Calculated properties

crystal, system, functional, remark, E_seg relative to the middle of the film (negative means favorable) [eV per Sc]
"free-standing (101)-oriented anatase TiO₂ film (I41/amd, 6 cation layers thick)", "2×1 cell, bare, doped with 2 Sc for Ti and 1 O vacancy per 39 Å² cell, dopants in the second cation layer", r2SCAN on r2SCAN+rVV10 geometries, the same calculation in r2SCAN+rVV10 missed its lab check, 0.091